Calculated properties

We ran HSE06 on In$_{2}$F$_{3}$ (space group C2/m) and found that its calculated energy band gap is 1.7 eV. We ran r²SCAN, for the best-conducting or the mean polarisation on La2CoSb4 (space group P-4m2) (remark: above a zero of ε1 at 2.56 eV that is too damped to count) and found that its lowest plasmon energy for the electric field along the most conductive direction or averaged over directions is 14.24 eV. We ran r²SCAN+D4 on ZrSe$_{5}$ (space group Cmcm) and found that its modulus of rigidity is 13 GPa and its tensile modulus is 34 GPa. When La2UTc2 (space group P4/mbm) is calculated with r²SCAN+rVV10, the ΔE$_{f}$ is 0.1 eV atom⁻¹. We ran r²SCAN on Y$_{12}$Co$_{6}$Bi (space group Im-3) and found that its compression modulus is 55 GPa. When HgAs$_{2}$O$_{6}$ (space group P-31m) is calculated with r²SCAN, the ΔE$_{f}$ is -1.1 eV atom⁻¹. We ran strained cells' stresses (r²SCAN+rVV10) on RuGa$_{2}$ (space group Fddd) (temperature: 600, bands: hse06, carriers: holes, doping: 19) and found that its longitudinal elastic stiffness given to AMSET is 324 GPa. When CeCo9Ge4 (space group I4/mcm, No. 140) is calculated with r²SCAN+DMFT at 600 K with a fixed double counting and no 4f levels on trivalent Ce, the optical absorption coefficient α at λ = 5000 nm (DMFT) is 29.8 per μm, the paramagnetic gap from the DMFT optics calculation is 0.0 eV, the ratio of DMFT to DFT optical spectral weight up to 0.5 eV is 90 %, the reflectivity at 5000 nm (DMFT) is 85 % and the flat-surface solar absorptivity calculated by DMFT is 41.1 %.